Calculated properties

Within DFT-r2SCAN, a (101) slab of Au₅Ag₄Ge (space group P4/mmm) (thickness t = 11.4 Å) is found to have an average nearest-neighbor distance of 2.783 Å, a distance between the top and bottom atomic planes of the slab of 11.55 Å and a smallest interatomic separation of 2.707 Å.
Within DFT-r2SCAN, a (100) slab of Sc₂PdCu₂ (space group I4/mmm) (thickness t = 9.9 Å) is found to have an average nearest-neighbor distance of 2.632 Å, a distance between the top and bottom atomic planes of the slab of 8.268 Å and a smallest interatomic separation of 2.496 Å.
Within DFT-PBEsol, a (101̄0) slab of IrCo₄Pt (space group P3̄m1) (thickness t = 11.3 Å) is found to have an average nearest-neighbor distance of 2.422 Å, a distance between the top and bottom atomic planes of the slab of 9.917 Å and a smallest interatomic separation of 2.313 Å.
A (010) slab of Y₂Fe₂CSn₂ (space group C2/m) (thickness t = 6.1 Å) was studied in DFT-PBEsol, where its average nearest-neighbor distance equals 2.168 Å, its distance between the top and bottom atomic planes of the slab equals 4.516 Å and its smallest interatomic separation equals 1.727 Å.